Simulation summary

| crystal | method | remark | result |
|---|---|---|---|
| melt-quenched amorphous Si67N33 (2.723 g/cc) | r²SCAN+rVV10 | a learned potential made the glass | harmonic c_V at 500 K 0.894 J/g·K; harmonic c_V at 600 K 0.938 J/g·K |
| melt-quenched amorphous As30Te56Se14 (at.%) | r²SCAN+rVV10 | a learned potential made the glass | harmonic c_V at 500 K 0.235 J/g·K; harmonic c_V at 600 K 0.236 J/g·K |
| amorphous B71N29 at 2.458 g/cm³ | r²SCAN+rVV10 | a learned potential made the glass | harmonic c_V at 100 K 0.153 J/g·K; harmonic c_V at 150 K 0.346 J/g·K; harmonic c_V at 200 K 0.560 J/g·K; harmonic c_V at 250 K 0.768 J/g·K; harmonic c_V at 300 K 0.957 J/g·K; harmonic c_V at 400 K 1.26 J/g·K |
| amorphous N55Si30B15 at 2.854 g/cm³ | r²SCAN+rVV10 | a learned potential made the glass | harmonic c_V at 100 K 0.153 J/g·K; harmonic c_V at 150 K 0.309 J/g·K; harmonic c_V at 200 K 0.463 J/g·K; harmonic c_V at 250 K 0.603 J/g·K; harmonic c_V at 300 K 0.724 J/g·K; harmonic c_V at 400 K 0.913 J/g·K |
| amorphous As50Te42Se8 | r²SCAN+rVV10 | a learned potential made the glass | harmonic c_V at 500 K 0.252 J/g·K; harmonic c_V at 600 K 0.253 J/g·K |
| melt-quenched amorphous Al2O3–ZrO2–TiO2 (61.3 mol% Al2O3, 30.6 mol% ZrO2, 8.1 mol% TiO2) | r²SCAN+rVV10 | a learned potential made the glass | harmonic c_V at 500 K 0.836 J/g·K; harmonic c_V at 600 K 0.877 J/g·K |
| melt-quenched amorphous SiO2–ZrO2–Ta2O5 (45.9 mol% SiO2, 36.5 mol% ZrO2, 17.6 mol% Ta2O5) | r²SCAN+rVV10 | a learned potential made the glass | harmonic c_V at 100 K 0.169 J/g·K; harmonic c_V at 150 K 0.255 J/g·K; harmonic c_V at 200 K 0.324 J/g·K; harmonic c_V at 250 K 0.378 J/g·K; harmonic c_V at 300 K 0.420 J/g·K; harmonic c_V at 400 K 0.480 J/g·K |
| melt-quenched amorphous Si0.72Ba0.28O0.86N0.57 | r²SCAN+rVV10 | a learned potential made the glass | harmonic c_V at 100 K 0.197 J/g·K; harmonic c_V at 150 K 0.288 J/g·K; harmonic c_V at 200 K 0.365 J/g·K; harmonic c_V at 250 K 0.429 J/g·K; harmonic c_V at 300 K 0.483 J/g·K; harmonic c_V at 400 K 0.562 J/g·K |
| amorphous Sb29Se71 | r²SCAN+rVV10 | a learned potential made the glass | harmonic c_V at 100 K 0.208 J/g·K; harmonic c_V at 150 K 0.239 J/g·K; harmonic c_V at 200 K 0.252 J/g·K; harmonic c_V at 250 K 0.259 J/g·K; harmonic c_V at 300 K 0.263 J/g·K; harmonic c_V at 400 K 0.267 J/g·K |
| amorphous Ag24Sb13Si10Se53 | r²SCAN+rVV10 | a learned potential made the glass | harmonic c_V at 500 K 0.283 J/g·K; harmonic c_V at 600 K 0.285 J/g·K |
| melt-quenched amorphous SiO2–B2O3 (69.3 mol% SiO2, 30.7 mol% B2O3) | r²SCAN+rVV10 | a learned potential made the glass; the cells have voids | harmonic c_V at 500 K 1.06 J/g·K; harmonic c_V at 600 K 1.15 J/g·K |
| amorphous Ga68In25Zn7 oxide | r²SCAN+rVV10 | a learned potential made the glass | harmonic c_V at 500 K 0.527 J/g·K; harmonic c_V at 600 K 0.544 J/g·K |
| amorphous Zn46In35Sn19 oxide | r²SCAN+rVV10 | a learned potential made the glass | harmonic c_V at 500 K 0.469 J/g·K; harmonic c_V at 600 K 0.482 J/g·K |
| amorphous Ni55P23Ta17W5 | r²SCAN | a learned potential made the glass | harmonic c_V at 500 K 0.303 J/g·K; harmonic c_V at 600 K 0.306 J/g·K |
| melt-quenched amorphous Ga24As34Se42 (at.%) | r²SCAN+rVV10 | a learned potential made the glass | harmonic c_V at 100 K 0.222 J/g·K; harmonic c_V at 150 K 0.270 J/g·K; harmonic c_V at 200 K 0.294 J/g·K; harmonic c_V at 250 K 0.306 J/g·K; harmonic c_V at 300 K 0.313 J/g·K; harmonic c_V at 400 K 0.321 J/g·K |
| melt-quenched amorphous Ta2O5–SiO2 (90.5 mol% Ta2O5, 9.5 mol% SiO2) | r²SCAN+rVV10 | a learned potential made the glass | harmonic c_V at 500 K 0.355 J/g·K; harmonic c_V at 600 K 0.369 J/g·K |
| amorphous Sn52Zn35W13 oxide | r²SCAN+rVV10 | a learned potential made the glass | harmonic c_V at 500 K 0.452 J/g·K; harmonic c_V at 600 K 0.466 J/g·K |
| melt-quenched amorphous In18Ge31Te10S41 (at.%) | r²SCAN+rVV10 | a learned potential made the glass | harmonic c_V at 500 K 0.352 J/g·K; harmonic c_V at 600 K 0.355 J/g·K |
| a-Fe50Co38B12 (at.%) | r²SCAN | a learned potential made the glass | harmonic c_V at 100 K 0.235 J/g·K; harmonic c_V at 150 K 0.326 J/g·K; harmonic c_V at 200 K 0.378 J/g·K; harmonic c_V at 250 K 0.409 J/g·K; harmonic c_V at 300 K 0.428 J/g·K; harmonic c_V at 400 K 0.450 J/g·K |
| melt-quenched amorphous In2O3–Ga2O3–SnO2–ZnO (29.9 mol% In2O3, 19.4 mol% Ga2O3, 34.3 mol% SnO2, 16.4 mol% ZnO) | r²SCAN+rVV10 | a learned potential made the glass | harmonic c_V at 100 K 0.174 J/g·K; harmonic c_V at 150 K 0.256 J/g·K; harmonic c_V at 200 K 0.318 J/g·K; harmonic c_V at 250 K 0.365 J/g·K; harmonic c_V at 300 K 0.398 J/g·K; harmonic c_V at 400 K 0.441 J/g·K |
| melt-quenched amorphous ZnO-In2O3-SnO2 (molar ratio 48.2:20.5:31.3) | r²SCAN+rVV10 | a learned potential made the glass | harmonic c_V at 500 K 0.463 J/g·K; harmonic c_V at 600 K 0.476 J/g·K |
| melt-quenched amorphous C56H44 (1.779 g/cc) | r²SCAN+rVV10 | a learned potential made the glass | harmonic c_V at 100 K 0.247 J/g·K; harmonic c_V at 150 K 0.435 J/g·K; harmonic c_V at 200 K 0.628 J/g·K; harmonic c_V at 250 K 0.827 J/g·K; harmonic c_V at 300 K 1.03 J/g·K; harmonic c_V at 400 K 1.41 J/g·K |
| melt-quenched amorphous Ge38As19Se43 (at.%) | r²SCAN+rVV10 | a learned potential made the glass | harmonic c_V at 100 K 0.223 J/g·K; harmonic c_V at 150 K 0.270 J/g·K; harmonic c_V at 200 K 0.293 J/g·K; harmonic c_V at 250 K 0.305 J/g·K; harmonic c_V at 300 K 0.312 J/g·K; harmonic c_V at 400 K 0.319 J/g·K |
| a-Ti70Ca24W6 (at.%) | r²SCAN | a learned potential made the glass; the alloy has partly unmixed | harmonic c_V at 500 K 0.451 J/g·K; harmonic c_V at 600 K 0.454 J/g·K |